DFT results

bare Ru(0001) surface, band of the antisymmetric deformation of CH3 bonded to N (mixed with the umbrella of CH3 bonded to N; the higher in wavenumber of 2 such; 2 modes per cell) at the reacting site before the step NMe2* + H* → HNMe2 (earlier: HNMe2 dissociates at a bond to H), 1.0 nm² cell
functional: DFT (PBEsol)
remark: such values missed their lab check in r2SCAN+rVV10
harmonic wavenumber (intensity-weighted mean): 1424 cm-1

fluorine-decorated oxygen vacancy close to the a-Al₂O₃/bixbyite-In₂O₃(001) interface, 4.7 Å into the bixbyite In2O3 from interface 1
functional: HISS
remark: one site in one model; shallow levels aren't counted
stable charge across the gap of bixbyite In2O3: 1 e

gas-phase reaction ZnMe(OMe) → ZnMe + OMe
functional: CCSD(T)//PBE0-D3(BJ)
remark: not checked against measurements
bond dissociation enthalpy at 298 K: 378.1 kJ/mol

SiMe3F adsorbed on α-cristobalite SiO2(101) with 4.9 single silanols per nm², coverage 0.61 per nm², intact
functional: HSE06-D3//r²SCAN+rVV10
remark: the same calculation in r2SCAN+rVV10 missed its lab check
adsorption energy (negative if bound): -0.61 eV

clean (100)-oriented TiN surface, MoCl5 adsorbed on a full inhibitor layer of thiophene (bound by thiophene → C4H3S* + ½ H2; 3.9 per nm²), 1.78 nm² cell
functional: optB88-vdW//r²SCAN+rVV10
remark: not checked against measurements
molecular adsorption energy (negative if bound): -2.46 eV

the reaction NH3* + Cl* → NH2* + HCl* on Si-terminated PtSi(011) (axes b < a < c)
functional: harmonic transition-state theory on r²SCAN+rVV10//rev-vdW-DF2
remark: the same calculation in rev-vdW-DF2 missed its lab check on barriers
log10 of the forward rate constant in s⁻¹ (200 °C, per site at unit coverages): -0.6
log10 of the forward rate constant in s⁻¹ (300 °C, per site at unit coverages): 2.0
log10 of the forward rate constant in s⁻¹ (400 °C, per site at unit coverages): 3.9
log10 of the backward rate constant in s⁻¹ (300 °C, per site at unit coverages): 12.4

H/Si(001)-(2×1), H-covered everywhere but the reaction site, reaction SiHCl3(g) → SiHCl2* + Cl* (dissociative adsorption; SiHCl2 goes to the Ge atom and Cl to the Si atom) at neighbouring atoms of two dimers in one row (bare Si and bare Ge), 2.36 nm² cell
functional: r²SCAN+rVV10
remark: this method missed its lab check on barriers
activation barrier (from the adsorbed state): 0.27 eV
transition-state energy (relative to the separated reactants): -0.13 eV
reverse barrier: 2.18 eV
overall barrier (largest rise from any state to a later one): 0.27 eV

SnF₄(001), reaction Sn* + F* + Si(CH3)3(OCH3)(g) → Sn(OCH3)* + SiF(CH3)3(g) at a top Sn atom (originally bonded to 6 F), 1.65 nm² cell
functional: ωB97M-V//r²SCAN+rVV10
remark: not checked against measurements
reaction energy of the ligand's uptake: -0.48 eV

gaseous Co(MeCp)(CO)⁺, quartet, cation of: carbonyl(methylcyclopentadienyl)cobalt
functional: ωB97X-D3(BJ)
remark: a ground state's spin is unsure
zero-point energy: 3.268 eV

amorphous HfO2 with 6.7 OH per nm², reaction O-H* + Hf(MeCp)2Me2 → O-Hf(MeCp)2Me* + CH4 (Hf(MeCp)2Me2 = dimethylbis(methylcyclopentadienyl)hafnium) at a full inhibitor layer of aniline (bound by aniline + OH* → C6H6N* + H2O; 4.2 per nm²), less one molecule per cell,, 1.19 nm² cell, gas at 10 Pa
functional: transition-state theory on optB88-vdW//r²SCAN+rVV10
remark: not checked against measurements; a surface atom is drawn up, over an unknown barrier; an unconfirmed saddle; one patch of a glass that a learned potential made; with estimated vibrations
log10 of the rate constant of the reaction from the adsorbed state in s⁻¹ (250 °C): -7.6

first TS on the Ga–O cleavage pathway for attack of HF together with H₃O⁺ on the Ga₂O₃ model cluster GaF₂(H₂O)-OGa(OH)₂(H₂O) in water, 3 further explicit waters, etchant at 1 mol/L, its parts already together, a path on which the metal first binds the new group; at this point: Ga-F forms and H transfer
functional: B3LYP-D4/C-PCM
Ga-O distance (bond to the leaving group): 1.875 Å
magnitude of the imaginary frequency: 75 cm-1
Ga-F distance (forming bond): 2.733 Å
angle between the forming bond and the bond to the leaving group: 69 degrees

reaction InCl₂(OSiH₃)(g) + e⁻ → InCl₂⁺(g) + SiH₃O(g) + 2e⁻
functional: CCSD(T)//ωB97X-D3(BJ)
remark: not checked against measurements
thermochemical threshold energy at 0 K: 11.93 eV